First-principles data

Calculations on Ni<sub>2</sub>RhPt<sub>8</sub> (P-1, #2) with DFT (r2SCAN) yield a μ_0M_s of 0.40 T and a degree of spin polarisation at the Fermi energy of -17 %.